Computed values

r2SCAN+SOC run on Y2ScGaN4 [#47] finished: m_e* = 0.23 m_0
AM05 run on Sr3VBiO8 [R3m] finished: m_e* = 0.29 m_0
rev-vdW-DF2 run on AuAlS2 [#166] finished: m_e* = 0.31 m_0
DFT-PBEsol run on CsCd4P2As [#123] (remark: doubtful) finished: m_e* = 0.07 m_0
WC run on AgInSiSe4 [#82] finished: m_e* = 0.13 m_0
EV93 run on InGaAlN3 [#8] finished: m_e* = 0.18 m_0
MS0 run on zinc molybdate [#14] finished: m_e* = 2.76 m_0
DFT-r2SCAN run on MgCdZnO3 [#44] finished: m_e* = 0.23 m_0
DFT-PBEsol run on VInBiF6 [P3] (remark: doubtful: the gap is so narrow that the bands may be inverted) finished: m_e* = 0.96 m_0
DFT-r2SCAN run on BaSrAg2Se3 [#8] finished: m_e* = 0.20 m_0
vdW-DF run on CaMg2S3 [#71] (remark: doubtful) finished: m_e* = 0.26 m_0
MGGAC run on Ba3Sr3S2Se4 [#8] (remark: doubtful) finished: m_e* = 0.43 m_0
DFT-r2SCAN run on CsIn2NbTe4 [#121] finished: m_e* = 0.85 m_0
DFT-r2SCAN run on Ga2SSe2 [#109] finished: m_e* = 0.24 m_0
DFT-PBEsol run on KGaGeSe4 [I-4] (remark: doubtful) finished: m_e* = 0.34 m_0
DFT-PBEsol run on CuGaTeS [#9] finished: m_e* = 0.08 m_0
DFT-r2SCAN run on Al4InP3Se3 [#25] finished: m_e* = 0.38 m_0
SG4 run on InGa4AlP6 [P3m1] (remark: doubtful) finished: m_e* = 0.38 m_0
DFT (LDA) run on Ga3Al2AsP4 [Imm2] (remark: doubtful) finished: m_e* = 0.35 m_0
DFT-r2SCAN run on BeMgSi2P4 [#82] finished: m_e* = 0.38 m_0
DFT-PBEsol run on SrCa2PbTe4 [#10] (remark: doubtful) finished: m_e* = 0.38 m_0
DFT-PBEsol run on Cs2BaCaZnSe4 [Cm] finished: m_e* = 0.29 m_0
DFT-PBEsol run on YAuSTe [#166] finished: m_e* = 0.49 m_0
DFT-PBEsol run on La3BiS3 [#12] finished: m_e* = 0.43 m_0